crystal & symmetry & functional & mass density [g/cm3] & average nearest-neighbour interatomic distance [Å] & lattice parameter a [Å] & unit cell dimension b [Å] & cell length c [Å] & angle β between the conventional lattice vectors a and c [°] \\
\hline
ordered Ga0.5Al0.5P0.5Sb0.5 & No. 8 & GGA-PBE & 4.123 & 2.474 & 15.31 & 4.125 & 7.170 & 117.5 \\